Simulation summary

[transition-state theory on optB88-vdW//r2SCAN+rVV10] clean (110) facet of W, reaction Hf(NMe2)4 → C8H23HfN4* + H* (by C-H scission; Hf(NMe2)4 = tetrakis(dimethylamido)hafnium), 10 Pa gas pressure, 1.13 nm² cell (remark: r2SCAN+rVV10 missed its lab check on sticking probabilities): log10 of the net turnover frequency in s⁻¹ at 150 °C, neglecting competing reactions = 4.1, log10 of the net turnover frequency in s⁻¹ at 250 °C, neglecting competing reactions = 4.1, log10 of the net turnover frequency in s⁻¹ at 350 °C, neglecting competing reactions = 4.0, log10 of the net turnover frequency in s⁻¹ at 450 °C, neglecting competing reactions = 4.0
[transition-state theory on r2SCAN+rVV10] amorphous SiO2 with a methylated surface, used as a model of SiOCH, having 2.8 Si-CH3 and 1.4 OH per square nanometer, reaction O-H* + Ru(tmm)(CO)3 → O-Ru(CO)3(tmm·H)* (Ru(tmm)(CO)3 = tricarbonyl(trimethylenemethane)ruthenium) at a full inhibitor layer of bis(dimethylamino)dimethylsilane (bound by SiMe2(NMe2)2 + H* → SiC4H12N* + C2H7N; 0.7 per nm²), 10 Pa gas pressure, 1.45 nm² cell (remark: not checked against measurements; one patch of a glass that a learned potential made; the product can fall back, so it assumes a further step that takes 1 s; the slab may have a lower form; with estimated vibrations): log10 of the net turnover frequency in s⁻¹ at 150 °C, neglecting competing reactions = -19.5, log10 of the net turnover frequency in s⁻¹ at 250 °C, neglecting competing reactions = -18.4, log10 of the net turnover frequency in s⁻¹ at 350 °C, neglecting competing reactions = -17.7
[transition-state theory on optB88-vdW//r2SCAN+rVV10] amorphous HfO2 with 6.7 × 10¹⁴ F atoms/cm², reaction F* + BuSH → SBu* + HF (BuSH = butanethiol), 10 Pa gas pressure, 1.19 nm² cell (remark: r2SCAN+rVV10 missed its lab check on sticking probabilities; includes a rearrangement of the surface; one patch of a glass that a learned potential made; other bonds change too; the slab has a lower form): log10 of the net turnover frequency in s⁻¹ at 150 °C, neglecting competing reactions = -8.3, log10 of the net turnover frequency in s⁻¹ at 250 °C, neglecting competing reactions = -5.2, log10 of the net turnover frequency in s⁻¹ at 350 °C, neglecting competing reactions = -4.2, log10 of the net turnover frequency in s⁻¹ at 450 °C, neglecting competing reactions = -3.5
[transition-state theory on r2SCAN+rVV10] amorphous Al2O3 with 7.2 F per nm², reaction F* + aniline → NHPh* + HF, 1.11 nm² cell, gas at 10 Pa (remark: this method missed its lab check on sticking probabilities; includes a rearrangement of the surface; one patch of a glass that a learned potential made; the slab has a lower form): log10 of the net turnover frequency in s⁻¹ at 150 °C, neglecting competing reactions = -14.2, log10 of the net turnover frequency in s⁻¹ at 250 °C, neglecting competing reactions = -8.5, log10 of the net turnover frequency in s⁻¹ at 350 °C, neglecting competing reactions = -4.8, log10 of the net turnover frequency in s⁻¹ at 450 °C, neglecting competing reactions = -3.2
[transition-state theory on rev-vdW-DF2//r2SCAN+rVV10] a-Si3N4 with an areal density of 4.3 per nm² for NH2 and 4.3 per nm² for NH, reaction [C4H8O]* + Ru(tmm)(CO)3 → [C4H8O]Ru(tmm)(CO)2* + CO (Ru(tmm)(CO)3 = tricarbonyl(trimethylenemethane)ruthenium) at a full inhibitor layer of butanal (bound by butanal → C4H8O*; 0.9 per nm²), 10 Pa gas pressure, 1.16 nm² cell (remark: not checked against measurements; a spectator ligand has slipped on or left its metal; its edge-sharing tetrahedra may be unusually reactive; one patch of a glass that a learned potential made; the slab has a lower form; with estimated vibrations): log10 of the net turnover frequency in s⁻¹ at 150 °C, neglecting competing reactions = -28.5, log10 of the net turnover frequency in s⁻¹ at 250 °C, neglecting competing reactions = -23.1, log10 of the net turnover frequency in s⁻¹ at 350 °C, neglecting competing reactions = -19.4
[transition-state theory on optB88-vdW//r2SCAN+rVV10] clean (110) facet of Mo, reaction AlMe3 → C3H8Al* + H* (by C-H scission; AlMe3 = trimethylaluminium), 10 Pa gas pressure, 1.12 nm² cell (remark: r2SCAN+rVV10 missed its lab check on sticking probabilities; a lower path may exist; a lower, reacted state exists; with estimated vibrations): log10 of the net turnover frequency in s⁻¹ at 150 °C, neglecting competing reactions = 4.5, log10 of the net turnover frequency in s⁻¹ at 250 °C, neglecting competing reactions = 4.4, log10 of the net turnover frequency in s⁻¹ at 350 °C, neglecting competing reactions = 4.4, log10 of the net turnover frequency in s⁻¹ at 450 °C, neglecting competing reactions = 4.4
[transition-state theory on rev-vdW-DF2//r2SCAN+rVV10] clean (0001) facet of Ru, reaction OctSH → C8H17S* + H* (by S-H scission; OctSH = 1-octanethiol), 10 Pa gas pressure, 1.57 nm² cell (remark: this method missed its lab check on sticking probabilities; an upper limit; crowded by its periodic images; no saddle was found): log10 of the net turnover frequency in s⁻¹ at 150 °C, neglecting competing reactions = 4.3, log10 of the net turnover frequency in s⁻¹ at 250 °C, neglecting competing reactions = 4.3, log10 of the net turnover frequency in s⁻¹ at 350 °C, neglecting competing reactions = 4.2, log10 of the net turnover frequency in s⁻¹ at 450 °C, neglecting competing reactions = 4.2
[transition-state theory on rev-vdW-DF2//r2SCAN+rVV10] bare TiN(100) surface, reaction [C4H9N]H* + Ru(EtCp)2 → [C4H9N]Ru(EtCp)* + EtCpH (Ru(EtCp)2 = bis(ethylcyclopentadienyl)ruthenium) at a full inhibitor layer of butylamine (bound by BuNH2 → C4H10N* + ½ H2; 5.6 per nm²), 10 Pa gas pressure, 1.78 nm² cell (remark: not checked against measurements; a structure isn't fully relaxed; from a constrained structure, not a true saddle; its electronic state is in doubt; the final products' energy is unknown; with estimated vibrations): log10 of the net turnover frequency in s⁻¹ at 150 °C, neglecting competing reactions = -84.8, log10 of the net turnover frequency in s⁻¹ at 250 °C, neglecting competing reactions = -68.8, log10 of the net turnover frequency in s⁻¹ at 350 °C, neglecting competing reactions = -57.8